According to DFT-r2SCAN, MgIrZnSi (space group P-6m2) has an abs. cross section per particle volume (small sphere in water, 400–700 nm) of 14 μm²/μm³ and an abs. cross section per particle volume (small sphere in water, 700–1350 nm) of 5.2 μm²/μm³.

At the DFT-r2SCAN level, HfPd4Au3 (space group P4/mmm) shows an abs. cross section per particle volume (small sphere in water, 400–700 nm) of 11 μm²/μm³ and an abs. cross section per particle volume (small sphere in water, 700–1350 nm) of 3.0 μm²/μm³.

According to DFT-r2SCAN, V6Ga2C (space group I4/mmm) has an abs. cross section per particle volume (small sphere in water, 400–700 nm) of 11 μm²/μm³ and an abs. cross section per particle volume (small sphere in water, 700–1350 nm) of 3.8 μm²/μm³.

At the DFT-r2SCAN level, Ca2Cu3ZnP4 (space group P-4m2) shows an abs. cross section per particle volume (small sphere in water, 400–700 nm) of 11 μm²/μm³ and an abs. cross section per particle volume (small sphere in water, 700–1350 nm) of 9.9 μm²/μm³.

At the DFT-r2SCAN level, LaAg8In3 (space group P3m1) shows an abs. cross section per particle volume (small sphere in water, 400–700 nm) of 16 μm²/μm³ and an abs. cross section per particle volume (small sphere in water, 700–1350 nm) of 2.6 μm²/μm³.

According to DFT-r2SCAN, Ba2Zn15Al2 (space group R-3m) has an abs. cross section per particle volume (small sphere in water, 400–700 nm) of 8.2 μm²/μm³ and an abs. cross section per particle volume (small sphere in water, 700–1350 nm) of 2.7 μm²/μm³.

At the DFT-r2SCAN level, Zr6PtSe2 (space group P-62m) shows an abs. cross section per particle volume (small sphere in water, 400–700 nm) of 14 μm²/μm³ and an abs. cross section per particle volume (small sphere in water, 700–1350 nm) of 3.8 μm²/μm³.

According to DFT-r2SCAN, Mg3ZrRh4 (space group P4/mmm) has an abs. cross section per particle volume (small sphere in water, 400–700 nm) of 18 μm²/μm³ and an abs. cross section per particle volume (small sphere in water, 700–1350 nm) of 5.8 μm²/μm³.

According to DFT-r2SCAN, MnNi3Al4 (space group P4/mmm) has an abs. cross section per particle volume (small sphere in water, 400–700 nm) of 20 μm²/μm³ and an abs. cross section per particle volume (small sphere in water, 700–1350 nm) of 7.1 μm²/μm³.

At the DFT-r2SCAN level, Co3ZnIn2 (space group P4/mmm) shows an abs. cross section per particle volume (small sphere in water, 400–700 nm) of 15 μm²/μm³ and an abs. cross section per particle volume (small sphere in water, 700–1350 nm) of 5.0 μm²/μm³.

According to DFT-r2SCAN, Y2TiPt2In3 (space group Amm2) has an abs. cross section per particle volume (small sphere in water, 400–700 nm) of 15 μm²/μm³ and an abs. cross section per particle volume (small sphere in water, 700–1350 nm) of 3.9 μm²/μm³.

According to DFT-r2SCAN, SrMgPdZn2 (space group Imm2) has an abs. cross section per particle volume (small sphere in water, 400–700 nm) of 28 μm²/μm³ and an abs. cross section per particle volume (small sphere in water, 700–1350 nm) of 3.1 μm²/μm³.

At the DFT-r2SCAN level, Y3Mg3Rh2Ag (space group P-62m) shows an abs. cross section per particle volume (small sphere in water, 400–700 nm) of 18 μm²/μm³ and an abs. cross section per particle volume (small sphere in water, 700–1350 nm) of 5.1 μm²/μm³.

At the DFT-r2SCAN level, Sc5AsS5 (space group C2/m) shows an abs. cross section per particle volume (small sphere in water, 400–700 nm) of 6.6 μm²/μm³ and an abs. cross section per particle volume (small sphere in water, 700–1350 nm) of 22 μm²/μm³.

At the DFT-r2SCAN level, LaMgAu2Al2 (space group P-3m1) shows an abs. cross section per particle volume (small sphere in water, 400–700 nm) of 19 μm²/μm³ and an abs. cross section per particle volume (small sphere in water, 700–1350 nm) of 6.1 μm²/μm³.

At the DFT-r2SCAN level, CrSnSeF2 (space group P4/mmm) shows an abs. cross section per particle volume (small sphere in water, 400–700 nm) of 16 μm²/μm³ and an abs. cross section per particle volume (small sphere in water, 700–1350 nm) of 5.9 μm²/μm³.

According to DFT-r2SCAN, Nb5Cu4Si4 (space group I4/m) has an abs. cross section per particle volume (small sphere in water, 400–700 nm) of 13 μm²/μm³ and an abs. cross section per particle volume (small sphere in water, 700–1350 nm) of 4.4 μm²/μm³.

At the r2SCAN+rVV10 level, Ba3Ag2Zn2Sb4 (space group P-3m1) shows an abs. cross section per particle volume (small sphere in water, 400–700 nm) of 12 μm²/μm³ and an abs. cross section per particle volume (small sphere in water, 700–1350 nm) of 0.76 μm²/μm³.

At the DFT-r2SCAN level, Sr2AlGe (space group P21/m) shows an abs. cross section per particle volume (small sphere in water, 400–700 nm) of 16 μm²/μm³ and an abs. cross section per particle volume (small sphere in water, 700–1350 nm) of 5.2 μm²/μm³.

According to DFT-r2SCAN, Sr3Pt7In2 (space group R-3m) has an abs. cross section per particle volume (small sphere in water, 400–700 nm) of 20 μm²/μm³ and an abs. cross section per particle volume (small sphere in water, 700–1350 nm) of 4.8 μm²/μm³.

According to DFT-r2SCAN, Ti4GaGeN2 (space group P-6m2) has an abs. cross section per particle volume (small sphere in water, 400–700 nm) of 15 μm²/μm³ and an abs. cross section per particle volume (small sphere in water, 700–1350 nm) of 5.9 μm²/μm³.

According to DFT-r2SCAN, Nb2Te3 (space group P21/m) has an abs. cross section per particle volume (small sphere in water, 400–700 nm) of 10 μm²/μm³ and an abs. cross section per particle volume (small sphere in water, 700–1350 nm) of 5.4 μm²/μm³.

At the r2SCAN+rVV10 level, Rh2AsTe (space group P4mm) shows an abs. cross section per particle volume (small sphere in water, 400–700 nm) of 11 μm²/μm³ and an abs. cross section per particle volume (small sphere in water, 700–1350 nm) of 5.6 μm²/μm³.

According to r2SCAN+rVV10, Ni5SiTe2 (space group I4/mmm) has an abs. cross section per particle volume (small sphere in water, 400–700 nm) of 23 μm²/μm³ and an abs. cross section per particle volume (small sphere in water, 700–1350 nm) of 4.0 μm²/μm³.